Simulation summary

monoclinic In4 P6 S18 (No. 14), temperature: 900, bands: hse06, doping: 19 by Boltzmann transport with scattering in proportion to the density of states (r²SCAN's bands fitted to HSE06's, with spin-orbit coupling) => n-type Seebeck coefficient S (10¹⁹ cm⁻³, 900 K, DOS-proportional scattering) -289 μV K⁻¹, thermopower at 900 K for 10¹⁹ cm⁻³ hole doping with a scattering rate proportional to the density of states 456 μV K⁻¹
trigonal Ba1 Cu2 Ge1 S4 (No. 152), temperature: 900, bands: hse06, doping: 19 by Boltzmann transport with scattering in proportion to the density of states (r²SCAN's bands fitted to HSE06's, with spin-orbit coupling) => n-type Seebeck coefficient S (10¹⁹ cm⁻³, 900 K, DOS-proportional scattering) -369 μV K⁻¹, thermopower at 900 K for 10¹⁹ cm⁻³ hole doping with a scattering rate proportional to the density of states 412 μV K⁻¹
cubic ordered In₀.₈₇₅Al₀.₁₂₅As (No. 216), temperature: 900, bands: hse06, doping: 19 by Boltzmann transport with scattering in proportion to the density of states (r²SCAN's bands fitted to HSE06's, with spin-orbit coupling) => n-type Seebeck coefficient S (10¹⁹ cm⁻³, 900 K, DOS-proportional scattering) -43 μV K⁻¹, thermopower at 900 K for 10¹⁹ cm⁻³ hole doping with a scattering rate proportional to the density of states 134 μV K⁻¹
Zn3MoN4 (Pmn21), temperature: 900, bands: hse06, doping: 19 by Boltzmann transport with scattering in proportion to the density of states (r²SCAN's bands fitted to HSE06's, with spin-orbit coupling) => n-type Seebeck coefficient S (10¹⁹ cm⁻³, 900 K, DOS-proportional scattering) -572 μV K⁻¹, thermopower at 900 K for 10¹⁹ cm⁻³ hole doping with a scattering rate proportional to the density of states 433 μV K⁻¹
antifluorite magnesium silicide, temperature: 900, bands: hse06, doping: 19 by Boltzmann transport with scattering in proportion to the density of states (r²SCAN's bands fitted to HSE06's, with spin-orbit coupling) => n-type Seebeck coefficient S (10¹⁹ cm⁻³, 900 K, DOS-proportional scattering) -289 μV K⁻¹, thermopower at 900 K for 10¹⁹ cm⁻³ hole doping with a scattering rate proportional to the density of states 113 μV K⁻¹
rhombohedral ordered GeTe₀.₅Se₀.₅ (No. 160), temperature: 900, bands: hse06, doping: 19 by Boltzmann transport with scattering in proportion to the density of states (r²SCAN's bands fitted to HSE06's, with spin-orbit coupling) => n-type Seebeck coefficient S (10¹⁹ cm⁻³, 900 K, DOS-proportional scattering) -305 μV K⁻¹, thermopower at 900 K for 10¹⁹ cm⁻³ hole doping with a scattering rate proportional to the density of states 312 μV K⁻¹
monoclinic Ag₃VO₄ (silver orthovanadate) (No. 15), temperature: 900, bands: hse06, doping: 19 by Boltzmann transport with scattering in proportion to the density of states (r²SCAN's bands fitted to HSE06's, with spin-orbit coupling) => n-type Seebeck coefficient S (10¹⁹ cm⁻³, 900 K, DOS-proportional scattering) -474 μV K⁻¹, thermopower at 900 K for 10¹⁹ cm⁻³ hole doping with a scattering rate proportional to the density of states 492 μV K⁻¹
tetragonal Cd4 Cs1 P3 (No. 123), temperature: 900, bands: hse06, doping: 19 by Boltzmann transport with scattering in proportion to the density of states (r²SCAN's bands fitted to HSE06's, with spin-orbit coupling) => n-type Seebeck coefficient S (10¹⁹ cm⁻³, 900 K, DOS-proportional scattering) -308 μV K⁻¹, thermopower at 900 K for 10¹⁹ cm⁻³ hole doping with a scattering rate proportional to the density of states 356 μV K⁻¹
cubic Au3 La3 Sb4 (No. 220), temperature: 900, bands: hse06, doping: 19 by Boltzmann transport with scattering in proportion to the density of states (r²SCAN's bands fitted to HSE06's, with spin-orbit coupling) => n-type Seebeck coefficient S (10¹⁹ cm⁻³, 900 K, DOS-proportional scattering) -290 μV K⁻¹, thermopower at 900 K for 10¹⁹ cm⁻³ hole doping with a scattering rate proportional to the density of states 155 μV K⁻¹